Calculated properties

With r²SCAN+rVV10, we obtain for reconstructed fluorinated beta-Ga2O3(010) bearing terminal and bridging F, with 0.7 O/nm² each substituted by 2 F (1.37 nm² cell) (remark: a rebuilt layer, which a real surface needn't reach) a back-bond scission count per cell of 2.
With RPBE-D3//r²SCAN+rVV10, we obtain for C2H6 on clean AlN(10-10) (coverage 1.08 per nm², intact) (remark: not checked against measurements) an E_ads (negative for stable adsorption) of -0.42 eV.
With r2SCAN, we obtain for a Ga atom (bonded to 5 O; 3.89 Å from the defect) at an O vacancy holding one H (charge +1; as H on metal; the missing O was bonded to 3 Ga; nearest metals Ga at 1.9 Å, Ga at 2.2 Å, Ga at 2.5 Å, Ga at 3.4 Å and Ga at 3.4 Å) in a-In-Ga-O (cation ratio In:Ga = 1:5) (remark: not checked against measurements; a learned potential made the glass; includes a lasting rearrangement of the glass; without the cell's charged background, about 0.2 eV higher per unit of positive charge; with the core hole its sign may differ) an initial-state Ga 1s binding energy relative to the average for gallium in the defect-free film of -0.11 eV and a Ga 1s binding energy shift in the initial-state approximation, relative to the same atom without the defect of 0.17 eV.
Calculations on the dissociation of adsorbed SiH3Cl into adsorbed SiH2Cl and H on Co/Si-terminated CoSi(100) with 8.5 preadsorbed Cl atoms per nm² (1.17 nm² cell) with harmonic transition-state theory on r²SCAN+rVV10//rev-vdW-DF2 (remark: the same calculation in rev-vdW-DF2 missed its lab check on clean surfaces' barriers; the surface itself rearranges; an adsorbed state may be short-lived; the slab's lower magnetic state isn't used) yield a log₁₀ of the forward rate constant k_f (s⁻¹) at 200 °C of 3.8, a log₁₀ of the forward rate constant k_f (s⁻¹) at 300 °C of 5.0 and a log₁₀ of the forward rate constant k_f (s⁻¹) at 400 °C of 5.9.
Calculations on Ce_Al in YAG (Al5Y3O12) [Ia-3d] (on the 16a site with 6 O neighbours at a mean 1.92 Å) with r²SCAN with HSE06 band edges (remark: not checked against measurements) yield a maximum stable charge state of 1 e and a q_min (lowest stable charge state) of 0.00 e.
Calculations on interstitial Hf in amorphous Si3N4 (charge +4, mean over cells' lowest sites) with r2SCAN (remark: a learned potential made the glass; the guest binds to a flaw of the glass in some cells) yield a net Bader charge of Hf of 2.49 e and a total magnetic moment of 0.0 Bohr magnetons.
Calculations on Cl on O's site next to interstitial H in monoclinic ZrO2 [P21/c] (charge +1, spin 1/2, on the O site with 3 Zr at a mean 2.09 Å, about C1 symmetry, nucleus: O with 4 Zr at 2.15 to 2.25 Å, 2.17 Å from the atom with the most spin) with PBEsol on HSE06 geometries (remark: this charge is never the stable one) yield an isotropic ¹⁷O hyperfine constant A_iso of 1.34 MHz, an anisotropic ¹⁷O hyperfine coupling constant b (A∥ = a + 2b) of -2.62 MHz, an e²qQ/h for ¹⁷O of -1.04 MHz and an atomic spin population (Voronoi partitioning) of 0.034 electrons.
With r2SCAN, we obtain for an In atom (bonded to 6 O; 3.53 Å from the defect) at an O vacancy holding two H (charge 0; as two H on metals; the missing O was bonded to 1 In and 2 Ga; nearest metals Ga at 2.1 Å, In at 2.1 Å, Ga at 2.4 Å, Ga at 3.2 Å and In at 3.7 Å) in amorphous multicomponent oxide with In, Ga and Zn cations in a mole ratio of 3:2:1 (remark: such values missed their lab check, which had only other elements; a learned potential made the glass; the sign means little, as η is near 1) a ¹¹⁵In quadrupolar coupling constant C_Q of -121 MHz and an asymmetry η_Q of the quadrupole coupling tensor of 0.91.
Calculations on an O atom (bonded to 3 In and 1 Zn; 3.85 Å from the defect) at an O vacancy holding two H (charge +2; as one H on metal and a hydroxyl; the missing O was bonded to 1 In and 3 Zn; nearest metals Zn at 1.7 Å, In at 1.9 Å, Zn at 2.2 Å, Zn at 2.7 Å and In at 3.3 Å) in a-In-Zn-O (cation ratio In:Zn = 1:2) with r2SCAN (remark: not checked against measurements; a learned potential made the glass; without the cell's charged background, about 0.2 eV higher per unit of positive charge; with the core hole its sign may differ) yield an initial-state O 1s binding energy relative to the average for oxygen in the defect-free film of -0.08 eV and an O 1s binding energy shift in the initial-state approximation, relative to the same atom without the defect of 0.10 eV.
With r²SCAN ΔSCF on r²SCAN+rVV10 geometries, we obtain for a C atom (in C5HCuF6O2; bonded to O and 2 C; one of 2 alike) of the adsorbed product of the step Si-H* + Cu(hfac)2 → Si-Cu(hfac)* + Hhfac on H-terminated Si(100)-(2×1) (one H per dimer atom) (coverage 0.85 per nm²) (remark: its lab check passed, but had no case like this; the product may have lower forms; less sure, as electrons probably drifted into a level that the hole pulls down) a BE(C 1s) relative to E_vac of the surface prior to adsorption (single-line experimental calibration) of 291.77 eV.
With ωB97X-D3(BJ), we obtain for the gas-phase abstraction reaction of RuCl4 with CH3 to give RuCl3 and CH3Cl (remark: a ground state's spin is unsure) a ΔS‡ (298 K, 1 bar, doublet path, vs. separated reactants) of -149.1 J/(mol K) and a vibrational zero-point component of Δ‡H on the doublet PES referenced to the separated reactants of 17.8 kJ mol⁻¹.
With ωB97M-V/SMD//B3LYP-D4, we obtain for Ge-Ge bond cleavage in GeH(GeH3)(OH)-GeH3 (a cluster model of germanium) by NH2O⁻ in aqueous solution (3 further explicit waters, etchant at 1 mol/L, associative path) (remark: this method missed its lab check) an electronic energy of the entrance-channel complex relative to the separated-reactant asymptote of -54.5 kJ mol⁻¹, an electronic energy of INT1 (adduct) relative to the isolated reactants of -53.2 kJ mol⁻¹, an electronic energy of the post-cleavage intermediate Int2 (new ligand on the central atom) relative to the separated-reactant asymptote of -9.8 kJ mol⁻¹, an electronic energy of the third transition state (hydrogen transfer) with respect to the separated reactants of 33.8 kJ mol⁻¹ and an electronic energy of the product complex relative to the isolated reactants of -45.4 kJ mol⁻¹.
Calculations on the aqueous cleavage of the Ge-Ge bond of Ge(GeH3)(OH)2-GeH3 (a cluster model of germanium) by HF with HCl (3 further explicit waters, etchant at 1 mol/L, its parts already together, associative path) with ωB97M-V/C-PCM//B3LYP-D4 (remark: this method missed its lab check) yield a Gibbs energy change ΔG for forming the prereaction complex from the separated reactants at 25 °C of 5.2 kJ mol⁻¹.
Calculations on an O atom (neighbours In at 2.11 Å (which has 5 O), In at 2.12 Å (6 O), In at 2.13 Å (4 O); 2.41 Å from the defect) at an O vacancy (charge +2; the missing O was bonded to 4 In; nearest metals In at 2.4 Å, In at 2.4 Å, In at 2.6 Å, In at 2.7 Å and In at 3.6 Å) in a-In-Zn-O (cation ratio In:Zn = 5:1) with LAK ΔSCF on r²SCAN geometries (remark: not checked against measurements; a learned potential made the glass; without the cell's charged background, about 0.2 eV higher per unit of positive charge) yield a ΔBE(O 1s) relative to the O mean in the defect-free film of 0.34 eV.
With PBEsol ΔSCF on r²SCAN geometries, we obtain for Vac_N in sinoite (Si2N2O) (charge +3, atom: O with 3 Si at 1.76 to 1.93 Å, 4.6 Å from the defect) (remark: such values missed their lab check; metastable, as the same atoms form a lower defect; a lower, rearranged state exists) an O 1s core-level shift relative to the perfect crystal of 2.67 eV.
With HSE06, we obtain for Au_i in cubic GaAs (charge +1) (remark: rough, as an atom is too loosely held to be harmonic) an on-site force constant of Au along the softest direction of 1.4 eV/Å², an on-site force constant of Au along the intermediate principal axis of 9.2 eV/Å² and a maximum principal value of the onsite force-constant tensor Φ_ii of the gold atom of 9.2 eV/Å².
Calculations on a Ga atom (bonded to 5 O at 1.82 to 2.16 Å) in amorphous In-Ga-Zn oxide (In:Ga:Zn = 5:1:6) (defect-free, quenched sample 6) with r²SCAN with semicore states (remark: such values missed their lab check; a learned potential made the glass) yield a C_Q (e²qQ/h) of ⁷¹Ga of 17.6 MHz.
With PBE0-D3(BJ) on r²SCAN+rVV10 geometries, we obtain for the reaction Si-C + CH3OH → Si-OCH3 + H-C of one molecule with one Si-C bond in amorphous SiOCN with 11% H (modelled as Si40O40N18C10H14) (at one 1.91 Å bond picked for a low transition state, with the attacked Si bonded to 1 O and 3 C, and the leaving C to 4 Si at angles of 106°, 107° and 122° to the bond) (remark: barely checked against measurements; the glass is a bond-switching model; probably about 0.2 eV too low, to judge by coupled cluster on molecules) a ΔE‡ (relative to the separated gas molecule and glass) of 1.19 eV and a barrier to reaction from the molecule's energetically most favourable state beside the bond of 1.77 eV.
Calculations on Al(CH3)2Cl* dissociation to Al(CH3)2* and Cl* on the Al/Sc-terminated Al3Sc(111) surface at a preadsorbed Al coverage of 16.4 nm⁻² (1.16 nm² cell) with harmonic transition-state theory on rev-vdW-DF2 (remark: this method missed its lab check on clean surfaces' barriers; the surface itself rearranges; may be too fast, as any rise to the separated fragments isn't counted) yield a log10 of the reaction probability per gas-surface collision at 300 °C of 0.0.
Calculations on the reaction Se-Se + HBr → Se-Br + H-Se of one molecule with one Se-Se bond in a-GeSe2 (at one 2.34 Å bond picked for a low transition state and for a low product, with the attacked Se bonded to 1 Se and 1 Ge, and the leaving Se to 1 Se and 1 Ge at an angle of 101° to the bond) with rev-vdW-DF2 on r²SCAN+rVV10 geometries (remark: the same calculation in r2SCAN+rVV10 missed its lab check on reaction energies; a learned potential made the glass; counted from a lower form of the glass) yield a reaction energy ΔE referenced to the isolated molecule and the bare glass, negative if favorable of -0.18 eV.
Calculations on the (Ca_Ga + Be_Ga) complex in wurtzite GaN (charge -1, spin 1/2, about C1 symmetry, nucleus: Ga with 4 N at 1.94 to 1.96 Å, 3.25 Å from the atom with the most spin) with PBEsol on HSE06 geometries yield a C_Q(⁶⁹Ga) of -7.88 MHz and an atomic spin population (Voronoi partitioning) of -0.002 electrons.
Calculations on the (Mg_Ti + Ga_Ti) complex in rutile TiO2 (charge -3) with r2SCAN (remark: such values missed their lab check) yield an O 1s ΔBE (initial state, defective minus perfect crystal, 2-atom average at 1.3 Å from the defect center) of -0.50 eV, an oxygen 1s initial-state chemical shift in binding energy, referenced to the perfect lattice and averaged over the 2 atoms in the lower-valued of 2 distinct sets lying 2.5 Å from the centre of the defect of -0.16 eV, an initial-state ΔE_B(O 1s) w.r.t. perfect crystal (avg. of 2 atoms at r = 2.5 Å from defect center, higher-valued of 2 site types at this r) of 0.00 eV, an O 1s ΔBE (initial state, defective minus perfect crystal, 2-atom average at 3.2 Å from the defect center) of -0.14 eV and an O 1s ΔBE (initial state, defective minus perfect crystal, 2-atom average at 3.3 Å from the defect center) of -0.31 eV.
Calculations on a shorted capacitor of polar (Pca21) Hf0.5Zr0.5O2 (001) between N-ended TiN(111) electrodes (8 cation planes thick, ordered alloy, rock-salt TiN strained to fit the film, abrupt single-domain model, polarization counted from cubic fluorite) with TASK on r²SCAN+rVV10 geometries (remark: the same calculation in r2SCAN+rVV10 missed its lab check; an electrode reconstructed; includes any change in the interface's bonding) yield a change in electron Schottky barrier height on polarization reversal (P away from minus toward the electrode) of -1.59 eV.
With PBEsol, we obtain for polar orthorhombic HfO2 with Sn substituting for 6.25% of the cations ((001) film at 0% biaxial strain, one quasi-random Hf30Sn2O64 cell, uniform polarization reversal through the tetragonal structure) (remark: not checked against measurements) a polarization switching barrier of 78.3 meV per formula unit, an energy of the switched state referenced to the as-built state, dopants staying on the same sites of 0.6 meV per formula unit and a half the switched polarization along c of 52.8 μC/cm2.